First-principles data

binary-encounter-Bethe (BEB) theory on G0W0 levels//ωB97X-D3(BJ) predicts that gaseous RuF3(OH) (name: trifluoro(hydroxo)ruthenium) (remark: not checked against measurements; a ground state's spin is unsure) has an electron-impact total ionization cross section (TICS) at 200 eV of 9.30 Å², an electron-impact total ionization cross section (TICS) at 500 eV of 6.08 Å² and an electron-impact total ionization cross section (TICS) at 1000 eV of 3.85 Å².
binary-encounter-Bethe (BEB) theory on G0W0 levels//ωB97X-D3(BJ) gives gaseous [LiF]2 (name: lithium fluoride dimer) (remark: not checked against measurements) an electron-impact total ionization cross section (TICS) at 200 eV of 4.83 Å², an electron-impact total ionization cross section (TICS) at 500 eV of 3.12 Å² and an electron-impact total ionization cross section (TICS) at 1000 eV of 1.97 Å².
binary-encounter-Bethe (BEB) theory on G0W0 levels//ωB97X-D3(BJ) gives gaseous TiF4(NCMe) (name: (acetonitrile)tetrafluorotitanium) (remark: not checked against measurements) an electron-impact total ionization cross section (TICS) at 200 eV of 12.4 Å², an electron-impact total ionization cross section (TICS) at 500 eV of 7.99 Å² and an electron-impact total ionization cross section (TICS) at 1000 eV of 5.03 Å².
binary-encounter-Bethe (BEB) theory on G0W0 levels//ωB97X-D3(BJ) gives gaseous CF3C≡CF (name: tetrafluoropropyne) (remark: not checked against measurements) an electron-impact total ionization cross section (TICS) at 200 eV of 8.37 Å², an electron-impact total ionization cross section (TICS) at 500 eV of 5.47 Å² and an electron-impact total ionization cross section (TICS) at 1000 eV of 3.47 Å².